DFT results

| Compound | Space group | Theory | Calculated band gap [eV] |
|---|---|---|---|
| Ge6 Ta2 Ti1 | C222 | DFT-r2SCAN | 0.00 |